Computed values

HSE06 gives niobium oxydiiodide (space group C2) a calculated direct band gap of 1.64 eV.
PBE predicts that Cl5Cs3Zn (space group I4/mcm) has a calculated direct band gap of 4.29 eV.
r2SCAN+U gives Ag2CrO4Sc (space group R-3m) a calculated direct band gap of 2.66 eV.
HSE06 predicts that K2ScInSe4 (space group P2/m) has a calculated direct band gap of 1.93 eV.